{"compound": "VZnGa2", "space_group": "I-4m2, #119", "method": "PBEsol+DMFT", "largest long-lived d-shell local moment in the paramagnetic state [μ_B]": 0.467, "instantaneous d-shell moment (maximum over sites) [μ_B]": 2.001, "ratio of the quasiparticle effective mass to the band mass": 1.444}
{"compound": "Y2Co3RuGe4", "space_group": "P-4m2, #115", "method": "DFT-PBEsol", "unit-cell parameter a [Å]": 4.000, "unit cell dimension c [Å]": 9.905, "theoretical density [g/cc]": 7.818, "mean NN distance [Å]": 2.488, "mean separation ⟨d⟩ between germanium and its 5 closest neighbors [Å]": 2.377}
{"compound": "ZrNbMo2Si2", "space_group": "Pmn21, #31", "method": "HISS", "computed band gap E_g [eV]": 0.00}
{"compound": "YIrAs", "space_group": "I41md", "method": "DFT-PBEsol", "formation energy [eV per atom]": -0.98}
{"compound": "Ta2Nb2C3", "space_group": "R-3m, #166", "system": "(2+2) SL", "method": "DFT-PBEsol", "mean density of states in a window of roughly ±0.4 eV centred on E_F [states/eV per atom]": 0.322}
{"compound": "ordered Hf0.5Ti0.5Cr2", "space_group": "F-43m, #216", "system": "(1+1) SL", "method": "RPA@r2SCAN", "formation energy [eV per atom]": -0.11}
{"compound": "HgSbAs", "space_group": "R3m, #160", "method": "PET-OMAD-S (machine-learned potential)", "formation energy [eV per atom]": 0.06}
{"compound": "CuPtAl3", "space_group": "P2/m, #10", "system": "(1+1) SL", "method": "HISS", "mean density of states in a window of roughly ±0.4 eV centred on E_F [states/eV per atom]": 0.152}